When perovskite LaNiO3 (R-3c) is calculated with r²SCAN, the mean density of states in a window of roughly ±0.4 eV centred on E_F is 0.117 states/eV per atom, the spin polarisation in the vicinity of the Fermi level is 90.70 % and the largest single-site spin moment (m_max) is 1.008 Bohr magnetons.
We ran r²SCAN on a gold substitutional on zinc (Au_Zn) (3-fold site) in hexagonal praseodymium zinc phosphide PrZn3P3 (P63/mmc) (1-in-18 replacement) (remark: doubtful: the cells may be in different spin or electronic states, so their differences needn't come from the stated change) and found that its mean density of states in a window of roughly ±0.4 eV centred on E_F is 0.506 states/eV per atom, its spin polarisation in the vicinity of the Fermi level is 80.06 %, its total spin moment m_s of the cell is 12.2 Bohr magnetons and its largest single-site spin moment (m_max) is 2.076 Bohr magnetons.